Computed values

Within r2SCAN+U+rVV10, Cl6MgMnRb (space group C2) is found to have a volume per atom of 28 Å3/atom.
Within DFT (r2SCAN), Au3BiCa2Ga4 (space group P-4m2) is found to have a number of electrons in occupied 6s states per Bi atom of 1.7, a DOS-weighted average of E − E_F over occupied Bi 6s states of -11.21 eV, a number of electrons in occupied 6p states per Bi atom of 3.3 and a DOS-weighted average of E − E_F over occupied Bi 6p states of -4.07 eV.
Ca2O6PuRb3 (space group C2/m) was studied in DFT (r2SCAN), where its electron effective mass for density of states calculations equals 28 m0, its effective density of states at the conduction band edge at 300 K equals 3.7e+21 per cm³, its spacing of the two lowest conduction bands in the spin channel of the CBM equals 0.37 eV, its m_h* equals 15 m0, its valence-band density-of-states effective mass equals 11 m0 and its 300 K effective density of valence-band states N_V equals 8.6e+20 per cm³.
BiO3Sb (space group C2/c) was studied in DFT (r2SCAN), where its energy above the ground-state hull equals 114 meV per atom, its cohesive energy per atom equals 3.93 eV atom⁻¹, its density equals 7.31 g/cm³ and its spin-orbit-corrected formation energy per atom equals -1.152 eV atom⁻¹.
Cu2HgSnTe4 (space group I-42m) was studied in r2SCAN+rVV10, where its Cu 3d PDOS at E_F (states/eV/Cu atom) equals 0.027, its Hg 5d PDOS at E_F (states/eV/Hg atom) equals 0.003, its Sn 5s PDOS at E_F (states/eV/Sn atom) equals 0.005, its Sn 5p PDOS at E_F (states/eV/Sn atom) equals 0.003, its Te 5s PDOS at E_F (states/eV/Te atom) equals 0.001 and its Te 5p PDOS at E_F (states/eV/Te atom) equals 0.034.
Y3NiAu (space group C2/m) was studied in DFT (r2SCAN), where its number of electrons in occupied 4d states per Y atom equals 2.1, its DOS-weighted average of E − E_F over occupied Y 4d states equals -1.71 eV, its number of electrons in occupied 3d states per Ni atom equals 8.9, its DOS-weighted average of E − E_F over occupied Ni 3d states equals -2.09 eV, its number of electrons in occupied 5d states per Au atom equals 9.6 and its DOS-weighted average of E − E_F over occupied Au 5d states equals -5.04 eV.
Within hybrid DFT (HSE06), La2(C3H2O6)3·6H2O (space group R32) is found to have a calculated E_g of 5.8 eV.
Within hybrid DFT (HSE06), CrS6Ta2 (space group C2/m) is found to have a calculated E_g of 0.0 eV.